* tetragonal P42/nmc Hf0.5Zr0.5O2 with Te substituting 3.12% of the cations, stress-free, one quasi-random Zr16Hf15TeO64 cell: r2SCAN+rVV10 crystal volume per cation-sublattice site 33.53 Å3
* wurtzite Al0.75Sc0.25N doped with 4.17% Gd on the cation sites, stress-free, one quasi-random Al34Sc12Gd2N48 cell, uniform polarization reversal through the layered hexagonal structure: r2SCAN+rVV10 (remark: 4f levels left out) V/N_cation at the transition state 21.95 Å3, (c/a)_TS 1.270, computed E_gap (at the transition state) 2.1 eV
* Cd-doped antipolar orthorhombic Pbca Hf0.5Zr0.5O2 with 9.38% Cd on the cation sites and 4.69% charge-compensating O vacancies on the O sites, stress-free, one quasi-random Zr15Hf14Cd3O61 cell: r2SCAN+rVV10 crystal volume per cation-sublattice site 33.53 Å3
* ZrO2:Gd (Pca2₁, 6.25% cation-site substitution, 1.56% of O sites vacant for charge balance), (111) film at -2% biaxial strain, one quasi-random Zr30Gd2O63 cell, uniform polarization reversal with the polar and spacer layers swapping roles: r2SCAN+rVV10 (remark: the polar phase is strongly distorted; 4f levels left out) V/N_cation at the transition state 33.85 Å3, computed E_gap (at the transition state) 4.3 eV
* tetragonal P42/nmc Hf0.5Zr0.5O2 with Ti substituting 18.8% of the cations, stress-free, one quasi-random Hf13Zr13Ti6O64 cell: r2SCAN+rVV10 (remark: the tetragonal cell is distorted, and is tetragonal only on average) crystal volume per cation-sublattice site 33.14 Å3
* wurtzite AlN with Sc on 16.7% of the cation sites, with the dopants filling adjacent basal planes in turn, stress-free, Al40Sc8N48 cell: r2SCAN+rVV10 crystal volume per cation-sublattice site 21.97 Å3, ratio of the c to the a lattice parameter 1.596, mean u parameter 0.3828
* zinc-blende-type Al0.75Sc0.25N alloyed with Lu at a cation fraction of 12.5%, stress-free, one quasi-random Al30Sc12Lu6N48 cell: r2SCAN+rVV10 crystal volume per cation-sublattice site 23.99 Å3
* Ba-doped antipolar orthorhombic Pbca HfO2 with 3.12% Ba on the cation sites and 1.56% charge-compensating O vacancies on the O sites, clamped to the polar phase's (111) plane at -1% biaxial strain, in its own lowest orientation, one quasi-random Hf31BaO63 cell: r2SCAN+rVV10 crystal volume per cation-sublattice site 32.99 Å3, mean in-plane stress (tensile positive) -2.6 GPa